First-principles data

| formula | space group | case | lab value | method | computed E_gap [eV] |
|---|---|---|---|---|---|
| Hf2ZrN | Cmmm | NSP calculation | - | r²SCAN | 0.00 |
| HfS3 | P2_1/m | - | optical gap = 1.95 eV (ZrSe3 type, diffuse reflectance spectroscopy) | DD-r2SCANH with spin-orbit coupling | 2.25 |
| SnSe | I4mm | - | SnSe (B29, Pnma): band gap = 0.88 eV | HSE06 with spin-orbit coupling | 0.09 |
| Cu2Mg(PO4)2 | P1 | - | - | r2SCAN+U | 2.12 |